Calculated properties

At the r2SCAN shifted to the HSE06 gap level, ordered BaZr0.5Ti0.5S3 in R-3m, no. 166 shows a calculated onset–gap separation (E_onset − E_gap) of 0.53 eV, a direct-transition absorption onset at α = 10 × 10⁴ cm⁻¹ of 1.66 eV, a direct absorption coefficient at 589 nm of 26 per μm and a maximum theoretical PV efficiency for a 0.5-micrometer-thick absorber (direct absorption only) of 15.6 %.
According to DFT (r2SCAN), Ru3WSc2 in P-3m1, no. 164 has a DOS at the Fermi level of 0.22 per eV per atom.
At the r2SCAN+SOC level, pyrochlore Y2Ge2O7 in Fd-3m, no. 227 shows an energy separation of the spin-split valence bands of 0.00 meV, a linear-in-k valence-band spin-splitting parameter of 0.00 eV Å, a spin splitting of the conduction band of 0.00 meV and a linear spin-splitting coefficient of the conduction band of 0.00 eV Å.
At the DFT (r2SCAN) level, AgPd2Te2 in C2/m shows a spectral reflectance R(λ) at 450 nm of 32 %, a spectral reflectance R(λ) at 550 nm of 46 %, a spectral reflectance R(λ) at 633 nm of 58 % and a spectral reflectance R(λ) at 650 nm of 61 %.
According to DFT (r2SCAN), In3Au2RhY3 in P-62m, no. 189 has a modulus of elasticity in shear of 41.1 GPa, an elastic modulus of 108 GPa, a ν of 0.32, a volumetric mass density of 9.20 g/cm3, an incompressibility K of 97.1 GPa and an A^U of 0.75.
According to DFT (r2SCAN), MgHfZr2N in P4/mmm has a modulus of the hafnium nuclear quadrupole coupling e²Qq/h of 3437 MHz, a highest pure quadrupole resonance frequency of hafnium of 736 MHz, a Vzz(Zr) of -13.0 ×10²¹ V/m², a Zr quadrupolar asymmetry parameter ηQ of 0.05, a modulus of the zirconium nuclear quadrupole coupling e²Qq/h of 55.3 MHz and a highest pure quadrupole resonance frequency of zirconium of 16.6 MHz.
At the r2SCAN+rVV10 shifted to the HSE06 gap level, CuLaSrSeS2 in Cmcm, no. 63 shows a real part of the refractive index for E ∥ a at 589 nm of 2.63, a n (E ∥ b, λ = 589 nm) of 2.52 and a RI at 589 nm (along c) of 2.64.
At the DFT (r2SCAN) level, AlW6V2 in C2/m, no. 12 shows a formation energy of -0.03 eV per atom.
At the r2SCAN+rVV10 level, GaPbTlS3 in Cmcm, no. 63 shows an electron effective mass of 0.41 m_e.
According to DFT (r2SCAN), Ga2Zn5La5 in C2/m, no. 12 has a Zn–Ga nearest-neighbor distance of 2.56 Å, a NN Zn–Zn separation of 2.67 Å, a La–Ga nearest-neighbor distance of 3.13 Å and a La–Zn nearest-neighbor distance of 3.13 Å.
According to DFT (r2SCAN), InIrBa in C2/m, no. 12 has an elastic stiffness constant C44 of 21.8 GPa, an elastic stiffness constant C55 of 14.2 GPa, an elastic stiffness constant C66 of 36.5 GPa, an elastic stiffness constant C15 of 6.4 GPa, an elastic stiffness constant C25 of 7.0 GPa and an elastic stiffness constant C35 of -12.3 GPa.
At the DFT (r2SCAN) level, CaMg2P2 in P-3m1 shows a Pugh ratio (K/G) of 1.34, a P-wave velocity VP of 7.27 km s⁻¹, a sound velocity vT (shear mode) of 4.45 km s⁻¹, a mean sound velocity vm of 4.91 km s⁻¹, a T_Debye of 525 K and a κ_min of 1.2 W/(m·K).
According to DFT (r2SCAN), Ag2EuSi2 in I4/mmm, no. 139 has a Si 3p electron count per atom (filled states) of 3.1 and an occupied Si 3p band center relative to the Fermi level of -3.08 eV.
According to DFT (r2SCAN), Fe2Mo in Fd-3m, no. 227 has a spectral reflectance R(λ) at 450 nm of 62 %, a spectral reflectance R(λ) at 550 nm of 64 %, a spectral reflectance R(λ) at 633 nm of 61 % and a spectral reflectance R(λ) at 650 nm of 60 %.
At the r2SCAN+rVV10 level, In4As3P in P-43m shows a pressure coefficient of the band gap dE_g/dP of 88.2 meV/GPa, a calculated derivative of the band gap with respect to ln V of -5.53 eV, a calculated direct-gap volume deformation potential aV of -5.53 eV and an incompressibility K of 62.7 GPa.
At the r2SCAN+rVV10 level, SnAs4Te7 in P-3m1, no. 164 shows an electron effective mass of 0.19 m_e.